Simulation summary

| formula | symmetry | method | net magnetic moment [μB per atom] |
|---|---|---|---|
| LiInSi2As4 | I-4, No. 82 | r2SCANh | 0.00 |